Formula & Symmetry & Case & Functional & Remark & Result \\
\hline
Ca3RhSn3(1 1 0) slab & C2/m, no. 12 & thickness t = 8.4 Å & HISS & doubtful: it includes the strain energy of another functional's geometry & surface energy σ 0.84 J/m² \\
La2PdO2(1 0 1) slab & I4/mmm, no. 139 & thickness t = 11.3 Å & DFT-LDA & - & vacuum work function 2.36 eV \\
Pd2Ag7 & P-31m & (0001) surface, 13.9 Å film & r2SCAN meta-GGA & - & mean nearest-neighbour distance 2.834 Å; slab thickness d between the centres of the outermost atoms 11.59 Å; shortest interatomic distance d_min 2.831 Å \\
TaNbMo6 & P4/mmm, no. 123 & neutral niobium on the tantalum site (Nb_Ta), vs. pure elements, 32 atoms/cell & HSE06 hybrid DFT & doubtful: it includes the strain energy of another functional's geometry & E_f 0.12 eV \\
NaAg2SbBr6 & R3 & neutral Br vacancy (site 1 of 2), 30-atom cell & HSE06 hybrid DFT & - & calculated largest spacing between adjacent energy levels near the Fermi level 1.638 eV; calculated electronic gap between occupied and empty levels 1.638 eV; total spin moment ms of the cell 1 Bohr magnetons; largest on-site spin moment 0.576 Bohr magnetons \\
Sr2Pd6Ga & C2/m & - & r2SCAN meta-GGA & - & Debye temperature ΘD from the average sound velocity 251.9 K \\
MnCo3Ga2 & P-3m1 & neutral Ga-on-Mn antisite, 36-atom cell, from the pure elements & r2SCAN meta-GGA & doubtful & E_f 0.14 eV \\
D88 Zr5Si3 & - & - & r2SCAN+rVV10+SOC & - & average DOS within approximately ±0.4 eV of the Fermi level 0.483 states/eV per atom \\
Ti3Cu2Al4 & C2/m, no. 12 & - & HSE06 hybrid DFT & - & calculated bandgap energy 0.00 eV \\
HgC4N2H4Br2 & C2/m, no. 12 & - & HSE06+D3 & - & calculated largest spacing between adjacent energy levels near the Fermi level 3.575 eV; calculated electronic gap between occupied and empty levels 3.575 eV \\
KZrTe2(11-20) slab & R3m, no. 160 & thickness t = 6.1 Å & optB88-vdW & - & vacuum work function 3.55 eV \\
PdAl2 & Fm-3m, no. 225 & mercury replacing aluminum (Hg_Al), substitution level 1/32 & HSE06 hybrid DFT & doubtful & ΔE_sub 1.24 eV \\
K2NbCl6 & P4/mnc, no. 128 & neutral vacant niobium site (Va_Nb), simulation box of 36 atoms & r2SCAN meta-GGA & - & avg. 1NN radial relaxation around the defect (+ outward, − inward) 0.269 Å; largest host-atom relaxation distance 0.625 Å \\
CsCl-type ScAu & - & - & r2SCAN meta-GGA & - & average DOS within approximately ±0.4 eV of the Fermi level 0.706 states/eV per atom \\
Ni2Pt2Al3Si5 & Fmm2, no. 42 & - & DFT-LDA & doubtful & average DOS within approximately ±0.4 eV of the Fermi level 0.257 states/eV per atom \\
Hf3FeN & Cmcm, no. 63 & gallium replacing iron (Ga_Fe), substitution level 1/6 & r2SCAN+rVV10 & doubtful: it includes the strain energy of another functional's geometry & ΔE_sub -1.07 eV \\